Calculated properties

At the VASP (PBEsol with hybrid band edges) level, aluminum-doped 4H-SiC with a doping concentration of 10^20.5 cm⁻³, grown at 1725 °C, an anion share of 0.9 and a hydrogen pressure of 10^−1 bar (remark: hydrogen from H2 or its compound with the anion, whichever gives it the lower chemical potential) shows a log10 of the free hole concentration p in cm⁻³ of 17.65, a log10 of the compensating charge concentration in cm⁻³ of 19.2 and a supersaturation expressed as a chemical potential difference of 0.520 eV.